DFT results

According to GGA-PBEsol, InAlTe2 (I-42d) (remark: doubtful: the cell is unstable against strain in DFT) has a C11 of 53.81 GPa, a C12 of 35.66 GPa, a C13 of 14.57 GPa, a C33 of 20.84 GPa and a C44 of 8.34 GPa.
At the GGA-PBEsol level, Ba2NbMoO6 (Fm-3m) (at 10 GPa) (remark: not the ground state; doubtful: the k-mesh, or the interpolation on it, may be too coarse) shows a DOS within ~0.2 eV of EF of 0.340 states/eV per atom.